{"formula": "chromium tantalum selenide CrTaSe4", "sg": "P-6m2, #187", "xc": "rev-vdW-DF2", "remark": "doubtful", "a [angstrom]": 3.336, "unit-cell parameter c [angstrom]": 12.73}
{"formula": "Al5GaP2As3Sb", "sg": "Cm", "case": "Zn substituting for Al (next to 1 As, 1 P and 2 Sb), 6.67% Zn", "xc": "r²SCAN", "a [angstrom]": 14.98, "unit-cell edge length b [angstrom]": 3.949, "unit-cell parameter c [angstrom]": 9.654, "mean dopant-site bond length (CN = 4) [angstrom]": 2.495, "volumetric strain based on volume per atom [%]": -0.502}
{"formula": "GeSiO4", "sg": "P-421m, #113", "case": "Al substituting for Ge (AlGe), 1-in-4 replacement", "xc": "GGA-PBEsol", "a [angstrom]": 4.297, "unit-cell parameter c [angstrom]": 5.571, "mean dopant-site bond length (CN = 6) [angstrom]": 1.883, "volumetric strain based on volume per atom [%]": -0.504}
{"formula": "SnSi4C5", "sg": "P3m1, #156", "case": "Ga substituting for Si (GaSi) (site 3 of 4), 8.33% Ga-doped", "xc": "r²SCAN", "a [angstrom]": 3.182, "unit-cell parameter c [angstrom]": 13.15, "mean dopant-site bond length (CN = 4) [angstrom]": 2.042, "volumetric strain based on volume per atom [%]": 1.009}